COS on Ru(0001) with one hcp-hollow O per four surface Ru atoms in a (2×2) arrangement, coverage 0.99 per nm², intact by vdW-DF2 (remark: partly dissociated, with a bond stretched by over 18%; at best metastable, as a reacted form is lower in r2SCAN+rVV10) -> minimum C-Ru distance between adsorbate C and surface Ru 2.07 Å